First-principles data

DFT-PBEsol gives SrPbTi2O6 (strontium lead titanium oxide) [Pmm2] (-1.5% biaxial strain in the (010) plane) a longest Sr bond length in the first coordination shell of 2.873 Å and a perpendicular strain ε⊥ along the (010) normal of 0.997 %.

DFT-PBEsol predicts that BaSrSnTiO6 [Pmmm] (+0.5% uniaxial strain along [001]) has a longest Sr bond length in the first coordination shell of 2.860 Å and a mean transverse strain ε_trans of -0.122 %.

DFT-r2SCAN predicts that SrCu2O3 (strontium copper oxide) [Cmmm] (at 1.5 GPa) has a longest Sr bond length in the first coordination shell of 2.616 Å and a ΔV/V0 of -1.621 %.

DFT-PBEsol predicts that BaSrZr2O6 (barium strontium zirconium oxide) [Pmm2] (-3% uniaxial strain along [100]) has a longest Sr bond length in the first coordination shell of 3.264 Å and a mean transverse strain ε_trans of 0.877 %.